{"compound": "substitutional Zr_Hf defect at the (010) 180° domain wall of Pca2_1 HfO2", "system": "with the tetragonal pattern reversed and the polar layers in register, which is locally Pbca, at +1% biaxial strain across the polar axis, charge 0, defect at (0, 0, 0) of the non-polar parent's cell, one defect per 53 Å² of wall", "method": "HSE06 on r²SCAN+rVV10 geometries", "remark": "not checked against measurements", "defect–domain-wall binding energy (positive = attractive) [eV]": 0.000, "absolute energy difference between the two domains [eV]": 0.000}
{"compound": "Sc_Al–V_N pair at the 180° (21-30) DW in wurtzite-phase AlN", "system": "array of kinks spaced 2.5 cells apart on an IDB*, wall moves as the kinks move, defect of charge +1 with its members at (0.333, 0.667, 0) and (-0.333, 0.333, 0) of the non-polar parent cell, wall area 82 Å²/defect", "method": "HSE06 on r²SCAN+rVV10 geometries", "remark": "not checked against measurements; uncorrected for its images' field, which can attract the wall", "defect–domain-wall binding energy (positive = attractive) [eV]": 0.318, "absolute energy difference between the two domains [eV]": 0.000}
{"compound": "Mg substituting for Ga at the 180° domain wall on (10-10) in wurtzite GaN", "system": "IDB* boundary (zigzag), defect carrying charge -1, sheet density of one defect per 197 Å²", "method": "r²SCAN+rVV10", "remark": "not checked against measurements; uncorrected for its images' field, which can attract the wall", "defect–domain-wall binding energy (positive = attractive) [eV]": 0.101, "absolute energy difference between the two domains [eV]": 0.000}
{"compound": "La substituting for Hf paired with an O vacancy at the 180° domain wall on (110) in polar orthorhombic (Pca2₁) Hf0.5Zr0.5O2", "system": "tetragonal mode reversed, polar layers unshifted, cations ordered in alternating (001) planes, net defect charge +1, positions (0, 0, 0) and (0.25, -0.25, 0.25) in the non-polar parent unit cell, O site with CN = 3, 74 Å² of wall per defect pair", "method": "HSE06 on r²SCAN+rVV10 geometries", "remark": "not checked against measurements; the defect changes its form as the wall passes; a layer can be half reversed, so the wall's places are only nominal; uncorrected for its images' field, which can attract the wall", "defect–domain-wall binding energy (positive = attractive) [eV]": 1.240}
{"compound": "V_O point defect at the 180° DW on (010) in o-HfO2 (Pca2_1)", "system": "with the tetragonal pattern reversed and the polar layers in register, which is locally Pbca, at +1% biaxial strain across the polar axis, charge 0, defect at (0.25, 0.25, 0.25) of the non-polar parent's cell, 4-fold O site, one defect per 53 Å² of wall", "method": "HSE06 on r²SCAN+rVV10 geometries", "remark": "not checked against measurements", "defect–domain-wall binding energy (positive = attractive) [eV]": 0.007, "absolute energy difference between the two domains [eV]": 0.000}
{"compound": "a vacancy of O at the 180° domain wall on (010) in polar orthorhombic (Pca21) Hf0.5Zr0.5O2", "system": "with the tetragonal pattern kept and the polar layers in register, cations ordered in planes that alternate along c, charge 0, defect at (0.25, 0.75, 0.25) of the non-polar parent's cell, 3-fold O site, one defect per 53 Å² of wall", "method": "HSE06 on r²SCAN+rVV10 geometries", "remark": "not checked against measurements", "defect–domain-wall binding energy (positive = attractive) [eV]": 0.079, "absolute energy difference between the two domains [eV]": 0.006}
{"compound": "Y substituting for Hf paired with an O vacancy at the 180° domain wall on (100) in polar orthorhombic (Pca2₁) HfO2", "system": "for a complex in the +1 charge state at (0, 0, 0) and (0.25, -0.25, 0.25) of the nonpolar parent cell, one per 51 Å² of wall, 3-fold oxygen site, tetragonal distortion unreversed, polar layers in registry", "method": "LDA on r²SCAN+rVV10 geometries", "remark": "not checked against measurements; the defect changes its form as the wall passes; a layer can be half reversed, so the wall's places are only nominal; the wall slides freely from some places; the fixed cell favours places midway through a step; the wall is held partway through a step, so it depends on the defects' spacing; uncorrected for its images' field, which can attract the wall", "defect–domain-wall binding energy (positive = attractive) [eV]": 0.478}
{"compound": "Si substituting for Hf paired with an O vacancy at the 180° domain wall on (010) in polar orthorhombic (Pca2₁) HfO2", "system": "tetragonal mode flipped at the wall with zero polar-layer shift (local Pbca stacking), total defect charge 0, sites (0, 0, 0) and (0.25, -0.25, 0.25) of the nonpolar prototype cell, 3-fold O site, areal pair density 1/(53 Å²)", "method": "r²SCAN on r²SCAN+rVV10 geometries", "remark": "not checked against measurements", "defect–domain-wall binding energy (positive = attractive) [eV]": -0.021, "absolute energy difference between the two domains [eV]": 0.000}
{"compound": "Sc in place of Al paired with O in place of N at the 180° domain wall on (21-30) in wurtzite AlN", "system": "an IDB* with a kink every 2½ cells, whose step moves those kinks, charge +1, defect at (0.333, 0.667, 0) and (0.333, 0.667, -0.5) of the non-polar parent's cell, one defect per 82 Å² of wall", "method": "PBEsol on r²SCAN+rVV10 geometries", "remark": "not checked against measurements; uncorrected for its images' field, which can attract the wall", "defect–domain-wall binding energy (positive = attractive) [eV]": 0.104, "absolute energy difference between the two domains [eV]": 0.261}
{"compound": "Y substituting for Al at the 180° domain wall on (11-20) in wurtzite AlN", "system": "armchair-oriented inversion boundary, net defect charge 0 e, 107 Å² of interface per defect", "method": "LDA on r²SCAN+rVV10 geometries", "remark": "not checked against measurements", "defect–domain-wall binding energy (positive = attractive) [eV]": 0.040, "absolute energy difference between the two domains [eV]": 0.000}
{"compound": "Na_Ba at the 180° (100) domain wall in tetragonal BaTiO3", "system": "a and b locked to those of SrTiO3, defect with q = -1 at (0, 0, 0) (non-polar parent cell, fractional), A_wall = 65 Å² per defect", "method": "r²SCAN on r²SCAN+rVV10 geometries", "remark": "not checked against measurements; the defect partly reverses its neighbours; uncorrected for its images' field, which can attract the wall", "defect–domain-wall binding energy (positive = attractive) [eV]": 0.000, "absolute energy difference between the two domains [eV]": 0.000}
{"compound": "paired Mg_Al and O_N substituents at the 180° DW on (21-30) in wz-AlN", "system": "array of kinks spaced 2.5 cells apart on an IDB*, wall moves as the kinks move, defect of charge 0 with its members at (0.333, 0.667, 0) and (0.333, 0.667, -0.5) of the non-polar parent cell, wall area 82 Å²/defect", "method": "r²SCAN on r²SCAN+rVV10 geometries", "remark": "not checked against measurements", "defect–domain-wall binding energy (positive = attractive) [eV]": 0.077, "absolute energy difference between the two domains [eV]": 0.510}
{"compound": "Al substituting for Hf paired with an O vacancy at the 180° domain wall on (100) in polar orthorhombic (Pca2₁) Hf0.5Zr0.5O2", "system": "tetragonal mode reversed, polar layers unshifted, cations ordered in alternating (001) planes, net defect charge +1, positions (0, 0, 0) and (0.25, -0.25, 0.25) in the non-polar parent unit cell, O site with CN = 3, 51 Å² of wall per defect pair", "method": "r²SCAN on r²SCAN+rVV10 geometries", "remark": "not checked against measurements; the defect changes its form as the wall passes; a layer can be half reversed, so the wall's places are only nominal; the wall doesn't stay at some places; the wall slides freely from some places; uncorrected for its images' field, which can attract the wall", "defect–domain-wall binding energy (positive = attractive) [eV]": 1.079}
{"compound": "substitutional N_O defect at the (100) 180° domain wall of Pca2_1 HfO2", "system": "wall without tetragonal-mode reversal or polar-layer shift, one q = -1 defect per 51 Å² of wall, located at (0.25, 0.75, 0.25) in the non-polar parent cell, 3-fold O site", "method": "LDA on r²SCAN+rVV10 geometries", "remark": "not checked against measurements; the fixed cell favours places midway through a step; uncorrected for its images' field, which can attract the wall", "defect–domain-wall binding energy (positive = attractive) [eV]": 0.081}
{"compound": "vacant N site at the (10-10)-oriented 180° domain wall in w-AlN", "system": "IDB* boundary (zigzag), defect carrying charge +1, sheet density of one defect per 185 Å²", "method": "HSE06 on r²SCAN+rVV10 geometries", "remark": "not checked against measurements; uncorrected for its images' field, which can attract the wall", "defect–domain-wall binding energy (positive = attractive) [eV]": 0.215, "absolute energy difference between the two domains [eV]": 0.000}
{"compound": "Cr in place of Al at the 180° domain wall on (10-10) in wurtzite AlN", "system": "the zigzag inversion boundary IDB*, charge 0, one defect per 93 Å² of wall", "method": "HSE06 on r²SCAN+rVV10 geometries", "remark": "not checked against measurements", "defect–domain-wall binding energy (positive = attractive) [eV]": 0.241, "absolute energy difference between the two domains [eV]": 0.000}
{"compound": "Nb substituting for Ga at the 180° domain wall on (21-30) in wurtzite GaN", "system": "kinked IDB*, kink spacing 2½ cells, migrating by kink motion, charge state +2, one defect per 87 Å² of wall", "method": "LDA on r²SCAN+rVV10 geometries", "remark": "not checked against measurements; uncorrected for its images' field, which can attract the wall", "defect–domain-wall binding energy (positive = attractive) [eV]": 0.204, "absolute energy difference between the two domains [eV]": 0.000}
{"compound": "Ta in place of Al at the 180° domain wall on (10-10) in wurtzite AlN", "system": "the zigzag inversion boundary IDB*, charge +2, one defect per 93 Å² of wall", "method": "r²SCAN+rVV10", "remark": "not checked against measurements; uncorrected for its images' field, which can attract the wall", "defect–domain-wall binding energy (positive = attractive) [eV]": 0.106, "absolute energy difference between the two domains [eV]": 0.000}
{"compound": "Al substituting for Hf paired with an O vacancy at the 180° domain wall on (010) in polar orthorhombic (Pca2₁) HfO2", "system": "tetragonal mode flipped at the wall with zero polar-layer shift (local Pbca stacking), total defect charge +1, sites (0, 0, 0) and (0.25, -0.25, -0.25) of the nonpolar prototype cell, 3-fold O site, areal pair density 1/(53 Å²)", "method": "LDA on r²SCAN+rVV10 geometries", "remark": "not checked against measurements; uncorrected for its images' field, which can attract the wall", "defect–domain-wall binding energy (positive = attractive) [eV]": -0.004, "absolute energy difference between the two domains [eV]": 0.770}
{"compound": "Hf in place of Al at the 180° domain wall on (10-10) in wurtzite AlN", "system": "the zigzag inversion boundary IDB*, at +2% biaxial strain across the polar axis, charge +1, one defect per 93 Å² of wall", "method": "LDA on r²SCAN+rVV10 geometries", "remark": "not checked against measurements; uncorrected for its images' field, which can attract the wall", "defect–domain-wall binding energy (positive = attractive) [eV]": 0.080, "absolute energy difference between the two domains [eV]": 0.000}
{"compound": "Y substituting for Hf paired with an O vacancy at the 180° domain wall on (100) in polar orthorhombic (Pca2₁) Hf0.5Zr0.5O2", "system": "polar layers in register with no change of tetragonal pattern, alternating cation planes normal to c, complex with q = +1 at (0, 0, 0) and (0.25, -0.25, 0.25) referred to the non-polar parent cell, O site in 3-fold coordination, domain boundary area of 51 Å² per complex", "method": "r²SCAN on r²SCAN+rVV10 geometries", "remark": "not checked against measurements; the defect changes its form as the wall passes; a layer can be half reversed, so the wall's places are only nominal; the wall slides freely from some places; the fixed cell favours places midway through a step; the wall is held partway through a step, so it depends on the defects' spacing; uncorrected for its images' field, which can attract the wall", "defect–domain-wall binding energy (positive = attractive) [eV]": 0.621}
{"compound": "Sc in place of Ga at the 180° domain wall on (21-30) in wurtzite GaN", "system": "an IDB* with a kink every 2½ cells, whose step moves those kinks, charge 0, one defect per 87 Å² of wall", "method": "LDA on r²SCAN+rVV10 geometries", "remark": "not checked against measurements", "defect–domain-wall binding energy (positive = attractive) [eV]": 0.146, "absolute energy difference between the two domains [eV]": 0.000}
{"compound": "substitutional Ta_Hf defect at the (100) 180° domain wall of Pca2_1 Hf0.5Zr0.5O2", "system": "with the tetragonal pattern reversed and the polar layers in register, cations ordered in planes that alternate along c, charge +1, defect at (0, 0, 0) of the non-polar parent's cell, one defect per 51 Å² of wall", "method": "r²SCAN+rVV10", "remark": "not checked against measurements; uncorrected for its images' field, which can attract the wall", "defect–domain-wall binding energy (positive = attractive) [eV]": 0.078, "absolute energy difference between the two domains [eV]": 0.003}
{"compound": "Mg substituting for Al at the 180° domain wall on (21-30) in wurtzite AlN", "system": "defect of charge -1, one per 82 Å² of domain wall, +2% biaxial strain at right angles to the polar axis, IDB* advancing by moving its pre-existing kinks (one every 2½ cells)", "method": "HSE06 on r²SCAN+rVV10 geometries", "remark": "not checked against measurements; uncorrected for its images' field, which can attract the wall", "defect–domain-wall binding energy (positive = attractive) [eV]": 0.099, "absolute energy difference between the two domains [eV]": 0.000}